We ran DFT-PBE on Ta$_2$NbSiB [No. 65] and found that its density ρ is 11.43 g/cm3, its signed distance to the hull of all other phases (positive above) is 89 meV/atom, its energy of cohesion is 7.43 eV per atom and its D(E$_F$) is 0.33 per eV per atom.
When NaNbB$_2$O$_6$ [No. 15] is calculated with DFT-r2SCAN, the total magnetic moment per atom is 0.0 μB/atom.
We ran DFT-r2SCAN on ZrNiAu [No. 107] and found that its volume is 17 A^3/atom.
We ran r²SCAN+rVV10 on CsSbO2 [C2/c] and found that its density ρ is 5.16 g/cm3 and its energy of cohesion is 4.00 eV per atom.